Calculated properties

ordered CsGaBr₁.₅Cl₁.₅ (space group P1) was studied in DFT (PBEsol) (remark: doubtful: the cell and its end members may not have kept one structure), where its mixing enthalpy with respect to P1̄ CsGaCl₃ and P1̄ CsGaBr₃ equals 0.626 meV/atom.